First-principles data

1. bare Mo(110), MoOF4 adsorbed on a full inhibitor layer of (dimethylamino)trimethylsilane (bound by SiMe3(NMe2) → SiC5H14N* + ½ H2; 2.0 per nm²), 1.54 nm² cell: optB88-vdW//r2SCAN+rVV10 (remark: not checked against measurements; the inhibitors move aside, over an unknown barrier) molecular E_ads, negative for exothermic adsorption -3.16 eV
2. non-crystalline HfO2 with 6.7 surface OH groups per square nanometer, (benzene)(1,3-cyclohexadiene)ruthenium adsorbed, 1.19 nm² cell: r2SCAN+rVV10 (remark: not checked against measurements; one patch of a glass that a learned potential made) molecular E_ads, negative for exothermic adsorption -1.24 eV
3. amorphous SiO2 with 4.1 OH per nm², methanethiol adsorbed, 1.45 nm² cell: ωB97M-V//r2SCAN+rVV10 (remark: not checked against measurements; one patch of a glass that a learned potential made; the slab has a lower form) molecular E_ads, negative for exothermic adsorption -0.65 eV
4. amorphous Si3N4 surface with 4.3 NH2 nm⁻² and 4.3 NH nm⁻², bis(tert-butylimido)bis(dimethylamido)molybdenum adsorbed on a full inhibitor layer of butanal (bound by butanal → C4H8O*; 0.9 per nm²), 1.16 nm² cell: r2SCAN+rVV10 (remark: not checked against measurements; crowded by its periodic images; one patch of a glass that a learned potential made; the slab has a lower form) molecular E_ads, negative for exothermic adsorption -1.23 eV
5. bare Cu(111), HfCl4 adsorbed on a full inhibitor layer of (dimethylamino)dimethyl(octyl)silane (bound by SiMe2(nOct)(NMe2) → SiC12H28N* + ½ H2; 1.3 per nm²), less one molecule per cell,, 1.48 nm² cell: optB88-vdW//r2SCAN+rVV10 (remark: not checked against measurements) molecular E_ads, negative for exothermic adsorption -1.36 eV
6. Co(0001) (clean surface), HfI4 adsorbed, 0.84 nm² cell: optB88-vdW//r2SCAN+rVV10 (remark: not checked against measurements) molecular E_ads, negative for exothermic adsorption -3.86 eV
7. bare Ru(0001), (benzene)(1,3-cyclohexadiene)ruthenium adsorbed on a full inhibitor layer of aniline (bound by aniline → C6H6N* + ½ H2; 1.9 per nm²), 1.57 nm² cell: r2SCAN+rVV10 (remark: not checked against measurements) molecular E_ads, negative for exothermic adsorption -1.07 eV
8. native cobalt oxide, modelled as wurtzite CoO(0001) with 5.7 bridging OH/nm², tricarbonyl(2,3-dimethylbutadiene)ruthenium adsorbed, 1.40 nm² cell: rev-vdW-DF2//r2SCAN+rVV10 (remark: not checked against measurements; this method nearly closes the oxide's gap) molecular E_ads, negative for exothermic adsorption -0.50 eV
9. amorphous Al2O3 with 7.2 OH per nm², MoCl5 adsorbed on a full inhibitor layer of hexanethiol (bound by HexSH + OH* → C6H13S* + H2O; 4.5 per nm²), less one molecule per cell,, 1.11 nm² cell: optB88-vdW//r2SCAN+rVV10 (remark: not checked against measurements; includes a rearrangement of the surface; one patch of a glass that a learned potential made; the slab has a lower form) molecular E_ads, negative for exothermic adsorption -1.05 eV
10. W(110) (clean surface), MoCl5 adsorbed on a full inhibitor layer of benzenethiol (bound by PhSH → C6H5* + S* + ½ H2; 2.0 per nm²), 1.48 nm² cell: optB88-vdW//r2SCAN+rVV10 (remark: not checked against measurements; the inhibitors move aside, over an unknown barrier) molecular E_ads, negative for exothermic adsorption -1.80 eV
11. Cu2O(100) with 5.6 bridging OH per nm² (a model of copper's native oxide), H2 adsorbed on a full inhibitor layer of ethanol (bound by EtOH + OH* → C2H5O* + H2O; 5.6 per nm²), 1.43 nm² cell: r2SCAN+rVV10 (remark: this method missed its lab check on layers' densities and losses) molecular E_ads, negative for exothermic adsorption -0.03 eV
12. native oxide of molybdenum, modeled as amorphous MoO3 with 4.1 OH per nm², tetrakis(dimethylamido)molybdenum adsorbed, 1.46 nm² cell: HSE06-D3(BJ)//r2SCAN+rVV10 (remark: not checked against measurements; one patch of a glass that a learned potential made) molecular E_ads, negative for exothermic adsorption -3.05 eV
13. clean (100)-oriented TiN surface, RuO4 adsorbed on a full inhibitor layer of pyridine (bound by pyridine → C5H4N* + ½ H2; 4.5 per nm²), 1.78 nm² cell: rev-vdW-DF2//r2SCAN+rVV10 (remark: not checked against measurements; its electronic state is in doubt; the adsorbed precursor is ionized, so this holds only at about one per cell) molecular E_ads, negative for exothermic adsorption -1.37 eV
14. amorphous Si2N2O with 1.7 NH2, 3.4 OH and 3.4 NH per nm², tricarbonyl(trimethylenemethane)ruthenium adsorbed on a full inhibitor layer of (dimethylamino)trimethylsilane (bound by SiMe3(NMe2) + H* → SiC3H9* + C2H7N; 2.5 per nm²), less one molecule per cell,, 1.18 nm² cell: r2SCAN+rVV10 (remark: not checked against measurements; one patch of a glass that a learned potential made; the slab has a lower form) molecular E_ads, negative for exothermic adsorption -0.63 eV
15. Pt(111) (clean surface), tetrakis(dimethylamido)hafnium adsorbed on a full inhibitor layer of butanethiol (bound by BuSH → C4H9S* + ½ H2; 5.4 per nm²), 1.67 nm² cell: rev-vdW-DF2//r2SCAN+rVV10 (remark: not checked against measurements) molecular E_ads, negative for exothermic adsorption -0.52 eV
16. bare Si(100) slab with buckled Si–Si dimers in p(2×2) periodicity, SiHCl3 adsorbed, 1.18 nm² cell: optB88-vdW//r2SCAN+rVV10 (remark: not checked against measurements) molecular E_ads, negative for exothermic adsorption -0.54 eV
17. non-crystalline Ta2O5 with 4.7 surface OH groups per square nanometer, HfCl4 adsorbed on a full inhibitor layer of ethanol (bound by EtOH + OH* → C2H5O* + H2O; 4.7 per nm²), 1.27 nm² cell: rev-vdW-DF2//r2SCAN+rVV10 (remark: not checked against measurements; one patch of a glass that a learned potential made; the slab has a lower form) molecular E_ads, negative for exothermic adsorption -0.38 eV